With r²SCAN, we obtain for the (110) surface of Nb-Mo-Co compound Nb₂MoCo (space group Fm-3m, cubic) (4.4 Å film) (remark: doubtful) a surface energy γ of 2.50 J m⁻². Calculations on the (10-10) surface of Ca3CuIn3Si2 (space group P-62m) (12.5 Å film) with HSE06 (remark: doubtful: it includes the strain energy of another functional's geometry) yield a surface energy γ of 0.86 J m⁻². Calculations on the (100) surface of AgInS₂ (silver indium sulfide) (space group Pmn2₁, orthorhombic) (4.1 Å film) with r2SCAN+D4 yield a surface energy γ of 0.38 J m⁻². With PBEsol, we obtain for the (100) surface of W-Pt-Ni compound WPtNi₂ (space group I-4m2, tetragonal) (5.5 Å film) a surface energy γ of 3.05 J m⁻². Calculations on the (110) surface of ordered Cs₀.₂Rb₀.₈Br (space group I4/mmm, tetragonal) (13.9 Å film) with r2SCAN+SOC (remark: doubtful: it includes the strain energy of another functional's geometry) yield a surface energy γ of 0.11 J m⁻². With r²SCAN, we obtain for the (100) surface of Ta-Nb-Al compound TaNb₂Al₉ (space group C2/m, monoclinic) (8.5 Å film) a surface energy γ of 2.43 J m⁻². Calculations on the (001) surface of Nb-Co-Al compound NbCoAl (space group Pnma, orthorhombic) (10.9 Å film) with r²SCAN yield a surface energy γ of 2.29 J m⁻². Calculations on the (100) surface of BaPt4Si4 (space group I4/m) (16.9 Å film) with LDA (remark: doubtful: it includes the strain energy of another functional's geometry) yield a surface energy γ of 1.43 J m⁻². Calculations on the (11-20) surface of ordered LaAs₀.₅Sb₀.₅ (space group P6₃/mmc, hexagonal) (4.4 Å film) with MACE-MPA-0 (machine-learned potential) yield a surface energy γ of 0.73 J m⁻². With PET-OMat-S (machine-learned potential), we obtain for the (100) surface of ordered ZrIn₀.₅Al₀.₅ (space group I4/mmm, tetragonal) (4.3 Å film) a surface energy γ of 1.22 J m⁻². With LDA, we obtain for the (100) surface of B₂Ba₂MgS₆ (space group C2/m, monoclinic) (14.9 Å film) (remark: doubtful: it includes the strain energy of another functional's geometry) a surface energy γ of 0.56 J m⁻². Calculations on the (11-20) surface of B₂GaP₂Sb (space group P3m1, trigonal) (7.2 Å film) with HSE06 (remark: doubtful: it includes the strain energy of another functional's geometry) yield a surface energy γ of 0.84 J m⁻². With vdW-DF3-opt2, we obtain for the (101) surface of Mo2Pd3 (space group I4/mmm) (8.1 Å film) (remark: doubtful: it includes the strain energy of another functional's geometry) a surface energy γ of 2.66 J m⁻². With PET-OMat-S (machine-learned potential), we obtain for the (110) surface of Ti-Mo-Ni compound Ti₃MoNi₂ (space group P4/mmm, tetragonal) (8.7 Å film) a surface energy γ of 1.94 J m⁻². Calculations on the (110) surface of Fe-W compound FeW₃ (space group Fm-3m, cubic) (6.5 Å film) with PET-OMat-S (machine-learned potential) yield a surface energy γ of 2.75 J m⁻². With vdW-DF2, we obtain for the (010) surface of BeGeN₂ (space group Pna2₁, orthorhombic) (14.8 Å film) (remark: doubtful: it includes the strain energy of another functional's geometry) a surface energy γ of 1.87 J m⁻². With HSE06, we obtain for the (100) surface of ordered In₀.₂Ga₀.₈P₀.₈Sb₀.₂ (space group Imm2, orthorhombic) (6.0 Å film) a surface energy γ of 0.70 J m⁻². Calculations on the (100) surface of Ba₂Cu₃O₂Se₂ (space group I4/mmm, tetragonal) (8.0 Å film) with MACE-MPA-0 (machine-learned potential) yield a surface energy γ of 0.48 J m⁻². Calculations on the (11-20) surface of V2AlN (space group P63/mmc) (7.1 Å film) with HSEsol (remark: doubtful: it includes the strain energy of another functional's geometry) yield a surface energy γ of 2.59 J m⁻². With PBEsol, we obtain for the (100) surface of ordered Mg₀.₅Hg₀.₂₅Zn₀.₂₅Se (space group I-42m, tetragonal) (5.9 Å film) a surface energy γ of 0.87 J m⁻². Calculations on the (100) surface of Al₃As₂P (space group C2, monoclinic) (17.8 Å film) with LDA (remark: doubtful: it includes the strain energy of another functional's geometry) yield a surface energy γ of 0.97 J m⁻². With PBEsol, we obtain for the (101) surface of ordered PbS₀.₅Se₀.₅ (space group P4/nmm, tetragonal) (12.3 Å film) a surface energy γ of 0.43 J m⁻². Calculations on the (001) surface of Ti-Rh compound Ti₃Rh (space group Cmcm, orthorhombic) (8.8 Å film) with vdW-DF3-opt1 (remark: doubtful: it includes the strain energy of another functional's geometry) yield a surface energy γ of 2.24 J m⁻². With EAM (force field), we obtain for the (100) surface of Fe-Co-Pd-Ni compound Fe₂CoPdNi₂ (space group C2/m, monoclinic) (15.1 Å film) a surface energy γ of 1.81 J m⁻². With PET-OMat-S (machine-learned potential), we obtain for the (10-10) surface of YNb2B6 (space group P6/mmm) (4.7 Å film) a surface energy γ of 3.54 J m⁻². With HSE06, we obtain for the (110) surface of ClF₃PdRb₂ (space group Amm2, orthorhombic) (3.5 Å film) a surface energy γ of 0.12 J m⁻². Calculations on the (100) surface of F₄La₂S₂Sr (space group I4/mmm, tetragonal) (4.0 Å film) with HSE06 yield a surface energy γ of 0.47 J m⁻². With r²SCAN, we obtain for the (11-20) surface of ordered Mg₀.₅Cd₀.₅S₀.₅Se₀.₅ (space group P3m1, trigonal) (4.2 Å film) a surface energy γ of 0.41 J m⁻². With PET-OMat-S (machine-learned potential), we obtain for the (110) surface of magnesium scandium manganese sulfide Mg₂Sc₂MnS₆ (space group C2/m, monoclinic) (10.4 Å film) a surface energy γ of 0.64 J m⁻². Calculations on the (001) surface of Co-Pt compound CoPt₂ (space group I4₁/amd, tetragonal) (22.9 Å film) with r2SCAN+rVV10 (remark: doubtful: it includes the strain energy of another functional's geometry) yield a surface energy γ of 2.72 J m⁻². With HSE06, we obtain for the (11-20) surface of calcium platinum arsenide CaPtAs (space group P-6m2, hexagonal) (6.3 Å film) (remark: doubtful: it includes the strain energy of another functional's geometry) a surface energy γ of 1.12 J m⁻². With HSE12s, we obtain for the (100) surface of NbPt2Pd6 (space group C2/m) (11.1 Å film) (remark: doubtful: it includes the strain energy of another functional's geometry) a surface energy γ of 1.54 J m⁻².